With r2SCAN meta-GGA, we obtain for the Bi-doped Σ19(331)[1-10] symmetric tilt GB of fcc Cu (preferred segregation site, areal solute density 1/1.11 nm⁻²) a shortest Bi-Cu distance from the solute of 2.51 Å, a Bader charge of the Bi solute of 0.22 e and a Voronoi volume of the Bi solute of 15.3 Å³.